RPBE//rev-vdW-DF2 gives C5H5 adsorbed on Ir(100) (slab cell with a surface area of 1.19 nm²) (remark: not checked against measurements; a forced packing, past saturation) a mean energy of formation per adsorbate from CH$_{4}$(g) and H$_{2}$(g) at 4.2 per nm² of 6.31 eV.

DFT (r2SCAN) gives an In atom (bonded to 5 O; to 6 O without the defect; 3.51 Å from the defect) at an O vacancy (charge +2; the missing O was bonded to 2 Ga; nearest metals Ga at 2.2 Å, Ga at 2.7 Å, Ga at 2.9 Å, In at 3.4 Å and In at 3.5 Å) in amorphous indium gallium oxide with an atomic In:Ga ratio of 1:2 (remark: such values missed their lab check, which had only other elements; a learned potential made the glass) an indium-115 quadrupolar coupling C_Q of 279 MHz and an electric field gradient asymmetry parameter of 0.17.

r²SCAN on HSE06 geometries predicts that a Ru-on-Ti substitution (Ru$_{Ti}$) in tetragonal strontium titanium oxide in I4/mcm (charge -1, spin 1/2, about C4h symmetry, nucleus: O with 2 Ti at 1.94 to 1.98 Å and 2 Sr at 2.66 to 2.69 Å, 4.26 Å from the atom with the most spin, mean of 4 alike) (remark: some of the distortion may be the host's own) has a ¹⁷O nuclear quadrupole coupling e²Qq/h of -0.92 MHz and a N↑ − N↓ in the atom's Voronoi cell of 0.004 electrons.

RPBE//r²SCAN+rVV10 predicts that the etch step *OH + *OH → *O + H2O(g) (H2O forming from OH and a neighbouring OH; once the site has reacted with 2 HCl) on bare amorphous Al2O3 (at a site with one O that starts bonded to H at 0.97, Al at 1.85, Al at 1.88 and Al at 2.40 Å, whose 0.97 Å bond breaks, 1.11 nm² cell) (remark: not checked against measurements; a higher saddle may lie on the way; includes a rearrangement after desorption; one patch of a glass that a learned potential made; the initial surface may have a lower form) has an overall E$_{a}$ (max. rise from any state to a later one, incl. desorption) of 2.03 eV.

HSE06 at r²SCAN's lattice gives the Pt–S complex (Pt$_{Si}$–S$_{Si}$) in Si (elemental silicon) (charge -2, C1 symmetry, local vibrational mode: the highest of 2, an asymmetric Si-S-Si stretch) a harmonic vibrational frequency (64-site supercell, single k-point) of 596 cm^-1.

CCSD(T)//ωB97X-D3(BJ) predicts that the ligand-exchange pathway from SiHCl$_{3}$ + BBr$_{3}$ to SiBrCl$_{3}$ + BHBr$_{2}$ in the gas phase (remark: not checked against measurements; its basis overbinds saddles with such heavy atoms, so the barrier is probably too low) has a ΔH‡(298 K) relative to separated reactants on the singlet surface of 109.6 kJ/mol.

DD-r²SCAN predicts that a Sn-on-Cd substitution (Sn$_{Cd}$) in CdTe (cadmium(II) telluride) (lowest-energy configuration for each charge state) (remark: not checked against measurements) has a (+/0) charge transition level above the VBM of 1.04 eV, a pressure dependence of the (+1/0) level above E$_{V}$, d(E$_{T}$ − E$_{V}$)/dP of 24 meV/GPa and a pressure coefficient of the (+1/0) transition level relative to the conduction band, as depth below the CBM of 60 meV/GPa. Experimentally, CdTe (F-43m) has a defect level below the conduction band of 0.85 eV (for Sn, deep donor, Cd site).

transition-state theory on r²SCAN+rVV10 predicts that an individual gold adatom on the surface of monolayer 1T-HfS$_{2}$ (remark: this method missed its lab check on barriers; may depend on the cell and k-mesh; only a scale, as the barrier is under 3 kT) has a rate constant k$_{hop}$(400 °C) per path, easiest direction of 2.5e+11 s⁻¹.

HSE06 on r²SCAN+rVV10 geometries predicts that Ga-V co-doped m-ZrO$_{2}$ (P21/c), 6.25 cat% Ga and 6.25 cat% V (zero stress, one Zr$_{28}$Ga$_{2}$V$_{2}$O$_{64}$ special quasirandom structure (SQS)) (remark: not checked against measurements) has a computed energy band gap (counting any defect levels) of 3.46 eV.

rev-vdW-DF2 predicts that the reaction Mo((CH3)3CN)2(N(CH3)2)2* → Mo((CH3)3CN)(N(CH3)2)2* + (CH3)3CN* on Si-terminated tetragonal MoSi2(112) precovered with 2.4 N(CH3)2 per nm² (slab cell with a surface area of 1.65 nm²) (remark: this method missed its lab check on clean surfaces' barriers; the surface itself rearranges; the layer rearranges into a higher form than its reference, and a lower one may exist) has a barrier height from the adsorbed reactant to the transition state of 2.10 eV and an apparent activation barrier, referenced to the gas-phase reactant of -0.08 eV.

DFT (r2SCAN) gives Mo substituting for Ti at the (113) twin boundary in C54 TiSi$_{2}$ (1.4 solute atoms per nm², with a the shortest axis and c the longest) (remark: not checked against measurements; the solute's site lies off the boundary plane) a lowest segregation energy relative to the same kind of site in bulk TiSi$_{2}$ (negative if bound) of -0.04 eV.

rev-vdW-DF2 predicts that HCl on Ni-terminated δ-Ni$_{2}$Si(100) (b < a < c setting) with 15.3 Si nm⁻² preadsorbed (slab cell with a surface area of 1.05 nm²) has a net adsorbate charge (Bader partitioning of the electron density) of -0.09 e, an adsorbate-induced work function change of 0.14 eV and an upper end of the adsorbate's harmonic vibrational spectrum of 2124 cm^-1.

transition-state theory on r²SCAN+rVV10 predicts that the reaction Sn-O + CH3OH → Sn-OCH3 + H-O of one molecule with one Sn-O bond in amorphous SnO2 (at one 1.92 Å bond picked for a low transition state, with the attacked Sn bonded to 6 O, and the leaving O to 2 Sn at an angle of 140° to the bond) (remark: not checked against measurements; a learned potential made the glass; other bonds change too; may be several orders of magnitude too high; the search is unsure in glasses with a metal; includes the molecule's move from another atom, where it may react more easily; rough, as the saddle's unstable mode wasn't resolved; the attacked bond doesn't fully break; no tunnelling or back reaction) has a lg k at 25 °C (rate constant k in s⁻¹, reactant molecule already beside the bond) of 1.7.

PBEsol on HSE06 geometries predicts that the Fe–Zn complex (Fe$_{Ga}$–Zn$_{Ga}$) in monoclinic gallia (charge -1, spin 5/2, on the Ga site with 4 O at a mean 1.84 Å and the Ga site with 6 O at a mean 2.00 Å, about C1 symmetry, nucleus: O with 1 Fe at 1.88 Å, 1 Ga at 1.89 Å and 1 Zn at 1.93 Å, 1.88 Å from the atom with the most spin) has an isotropic hyperfine interaction with the oxygen-17 nucleus of -12.7 MHz, an anisotropic ¹⁷O hyperfine coupling constant b (A∥ = a + 2b) of -1.91 MHz, a ¹⁷O nuclear quadrupole coupling e²Qq/h of 2.82 MHz and a N↑ − N↓ in the atom's Voronoi cell of 0.256 electrons.

DD-r²SCAN gives Ga on Mg's site next to Ga on Mg's site in MgO in Fm-3m (in its lowest form at each charge) (remark: the pair may not be bound; not checked against measurements) a (0/2−) charge transition level above the VBM of 7.48 eV, a pressure dependence of the (0/-2) level above E$_{V}$, d(E$_{T}$ − E$_{V}$)/dP of 54 meV/GPa and a pressure coefficient of the (0/-2) transition level relative to the conduction band, as depth below the CBM of 11 meV/GPa.

PBE0-D3(BJ)//ωB97X-D3(BJ) gives the reactant-side complex (gas-phase protolysis, MoO(CH$_{3}$O)$_{2}$Cl$_{2}$ + CH$_{3}$OH → MoO(CH$_{3}$O)$_{3}$Cl + HCl) (singlet state) (remark: not checked against measurements) a relative enthalpy ΔH at 298 K (isolated reactants taken as zero) of -41.0 kJ/mol.

DFT-LDA gives a bilayer of MoSiGeN4 (N-Si-N-Mo-N-Ge-N from the bottom) on MoSiGeN4 (N-Ge-N-Mo-N-Si-N from the bottom) sliding from AbBcBbA BcCaCcB to AbBcBbA CaAbAaC stacking (sites labeled bottom to top, uppercase for anions and lowercase for cations) (remark: not checked against measurements) a Frenkel-Kontorova shear soliton energy of 1.476 eV/nm, a line energy of a tensile domain wall in the Frenkel-Kontorova model of 2.516 eV/nm and a tensile domain-wall width w from the Frenkel-Kontorova (FK) model of 12.07 nm.

harmonic transition-state theory on rev-vdW-DF2 gives the reaction SiH$_{3}$N(CH$_{3}$)$_{2}$* → SiH$_{2}$N(CH$_{3}$)$_{2}$* + H* on Si-terminated CoSi$_{2}$(111) precovered with 4.0 (Cp) per nm² (slab cell with a surface area of 1.49 nm²) (remark: this method missed its lab check on clean surfaces' barriers; the layer has a lower arrangement that the search missed; the saddle has no imaginary mode on a rigid slab; the layer rearranges into a higher form than its reference, and a lower one may exist; may be too fast, as any rise to the separated fragments isn't counted) a log₁₀ of the reaction probability per gas-surface collision at 300 °C, without blocking by the layer of -11.6.

rev-vdW-DF2 gives Al(CH$_{3}$)$_{2}$Cl on acac-precovered (2.5 nm⁻²) Al-terminated RuAl(100) (1.61 nm² cell, acac: acetylacetonate) (remark: this method missed its lab check on clean surfaces) a surface binding energy of the adsorbate, E$_{b}$ (negative if bound) of -1.84 eV.

ωB97X-D3(BJ) predicts that the reaction of IrF$_{6}$ with H$_{2}$O$_{2}$ to form Ir(OOH)F$_{5}$ and HF in the gas phase has a first reactant's reacting Ir–F bond length of 1.83 Å, a Mayer bond order of the first reactant's reacting iridium–fluorine bond of 0.96, a Hirshfeld charge of Ir in the first reactant of 0.87 e, a length of the hydrogen–oxygen bond that reacts in the second reactant of 0.97 Å and a Mayer's bond order for the reacting hydrogen-oxygen bond in the second-listed reactant of 0.98.

r²SCAN+rVV10 gives polar orthorhombic (Pca21) HfO2 with Si on 3.12% of the cation sites and Ce on 3.12% of the cation sites (stress-free, one quasi-random Hf30SiCeO64 cell, single domain, axis 1 the long one and 3 along the polarization as counted from fluorite) (remark: not checked against measurements; uncertain, as one strain is very soft) a piezoelectric coefficient d$_{33}$ of -2.3 pm/V, a piezoelectric coefficient d$_{31}$ of -4.2 pm/V, a piezoelectric coefficient d$_{32}$ of -1.6 pm/V, a piezoelectric coefficient d$_{15}$ of -4.2 pm/V and a piezoelectric coefficient d$_{24}$ of 8.2 pm/V.

DFT (r2SCAN) predicts that an O atom (bonded to 2 In and 1 Ga; 2.71 Å from the defect) at an O vacancy holding one H (charge -1; as H on metal; the missing O was bonded to 2 In and 2 Ga; nearest metals Ga at 1.6 Å, In at 2.1 Å, Ga at 2.2 Å, In at 2.8 Å and Zn at 3.4 Å) in amorphous In-Ga-Zn oxide (In:Ga:Zn = 3:2:1) (remark: such values missed their lab check; a learned potential made the glass; it may ionize in a larger cell; metals trap two of the electrons, and in HSE06 such forms are almost never as stable as charge +1; the sign means little, as η is near 1) has a C_Q (e²qQ/h) of ¹⁷O of 4.93 MHz and an electric field gradient asymmetry parameter of 0.91.

harmonic transition-state theory on r²SCAN+rVV10//rev-vdW-DF2 gives the reaction Al(N(CH3)2)F* → Al(N(CH3)2)* + F* on Al-terminated D023-ZrAl3(110) (remark: the same calculation in rev-vdW-DF2 missed its lab check on barriers) a lg(k$_{fwd}$/s⁻¹) at 200 °C of 4.1, a lg(k$_{fwd}$/s⁻¹) at 300 °C of 5.6, a lg(k$_{fwd}$/s⁻¹) at 400 °C of 6.6 and a log10 of the reverse rate coefficient in s⁻¹ per surface site at 300 °C, for unit coverages of the reacting species of 9.8.

r²SCAN+rVV10//rev-vdW-DF2 predicts that the reaction 6 W(s) + (CH3)2NNH2(g) → 2 W2N(s) + 2 WC(s) + 4 H2(g) (remark: not checked against measurements) has a ΔE$_{elec}$ of reaction of -1.81 eV, a free energy change of the reaction at 200 °C, 1 bar of each gas of -4.17 eV, a free energy change of the reaction at 300 °C, 1 bar of each gas of -4.48 eV and a free energy change of the reaction at 400 °C, 1 bar of each gas of -4.78 eV.